Langmuir–Hinshelwood step cyclo[CCCH$_2$CH$_2$CCHCH$_2$CH](a) + O(a) → cyclo[CCCH$_2$CH$_2$CCCH$_2$CH](a) + OH(a) over Ru(0001)
functional: RPBE//rev-vdW-DF2
remark: not checked against measurements
reaction energy for separately adsorbed reactants and products: 0.35 eV

reaction Mo((CH3)3CN)2* → Mo(CH3C(CH2)(CH3)N)((CH3)3CN)* + H* on Mo(321)
functional: rev-vdW-DF2
remark: this method puts whole depositions too far uphill
reaction energy for separately adsorbed reactants and products: -1.01 eV

Rh(111): AlH(acac)* -> AlH* + acac*, acac: acetylacetonate
functional: RPBE//rev-vdW-DF2
remark: this method puts whole depositions too far uphill
reaction energy for separately adsorbed reactants and products: 2.35 eV

the reaction SiHCl* → SiH* + Cl* on Si-terminated TiSi(210) (axes b < c < a)
functional: rev-vdW-DF2
remark: not checked against measurements
reaction energy for separately adsorbed reactants and products: 0.00 eV